At the LAK on r2SCAN geometries level, an H atom (neighbours Ga at 1.55 Å (which has 3 O), Ga at 2.17 Å (4 O); nearest O at 2.42 and 2.63 Å) at an O vacancy with one H 3.4 Å away (charge +1; as H on metal; the missing O was bonded to 2 Ga and 1 Zn; the metals nearest to the vacant site are Ga at 1.7 Å, Ga at 2.0 Å, Zn at 2.1 Å, Ga at 3.3 Å and Zn at 3.4 Å) in amorphous gallium zinc oxide with an atomic Ga:Zn ratio of 2:1 (remark: such values missed their lab check, which had only other elements; a learned potential made the glass) shows a quadrupolar coupling C_Q(²H) of 0.077 MHz and an electric-field-gradient (EFG) asymmetry η of 0.16.
According to LAK on r2SCAN geometries, an H atom (of a hydroxyl; nearest O at 0.996 and 1.58 Å; its O has Zn at 2.00 Å (which has 5 O), Zn at 2.03 Å (4 O), Zn at 2.04 Å (3 O)) at interstitial H (charge -1; as a hydroxyl; nearest metals Zn at 2.2 Å, Ga at 2.5 Å, Zn at 2.5 Å, Zn at 2.7 Å and Ga at 3.0 Å) in amorphous gallium zinc oxide with an atomic Ga:Zn ratio of 1:1 (remark: such values missed their lab check, which had only other elements; a learned potential made the glass; metals trap two of the electrons) has a quadrupolar coupling C_Q(²H) of 0.200 MHz and an electric-field-gradient (EFG) asymmetry η of 0.10.